Calculated properties

| crystal | symmetry | system | method | remark | HSE06 migration energy for vacancy-mediated O diffusion along the most favorable pathway [eV] |
|---|---|---|---|---|---|
| Cu₂TiO₃ | Pccm | ion: O, by: vacancy, directions: 1 | a search for hops corrected in HSE06 (with a learned potential, which alone relaxed some or all structures) | - | 0.13 |
| Li4ZnTeO6 | Fddd | ion: O, by: vacancy, directions: 1 | HSE06 (on a learned potential's structures, which DFT didn't relax again where its forces were small, with any size correction from that potential's own relaxations, and in HSE06's lattice) | here with no correction for the supercell's size | 2.43 |
| MgZr2O5 | Cmcm | ion: O, by: vacancy, directions: 1 | HSE06 (on a learned potential's structures, which DFT didn't relax again where its forces were small, with any size correction from that potential's own relaxations, and in HSE06's lattice) | here with no correction for the supercell's size | 0.54 |
| Ba₂InAlO₅ | I4/mmm | ion: O, by: vacancy, directions: 1 | HSE06 (on a learned potential's structures, which DFT didn't relax again where its forces were small, with any size correction from that potential's own relaxations, and in HSE06's lattice) | - | 2.23 |
| LaAc3Fe2Ga2O12 | R32 | ion: O, by: vacancy, directions: 1 | a search for hops corrected in HSE06 (with a learned potential, which alone relaxed some or all structures) | here with no correction for the supercell's size | 0.27 |
| MgNiTi₂O₆ | R3 | - | a search for hops corrected in HSE06 (with a learned potential, which alone relaxed some or all structures) | here with no correction for the supercell's size | 0.98 |
| CaGeO3 perovskite | Pnma | ion: O, by: vacancy, directions: 1 | a search for hops corrected in HSE06 (with a learned potential, which alone relaxed some or all structures) | here with no correction for the supercell's size | 0.29 |
| NaNdMnWO6 | Pc | ion: O, by: vacancy, directions: 1 | HSE06 (on a learned potential's structures, which DFT didn't relax again where its forces were small, with any size correction from that potential's own relaxations, and in HSE06's lattice) | here with no correction for the supercell's size | 1.19 |